crystal & space group & functional & remark & E_f [eV/atom] \\
\hline
SrAl₂HfO₆ & Imm2 & AM05 & doubtful: it includes the strain energy of another functional's geometry & -3.21 \\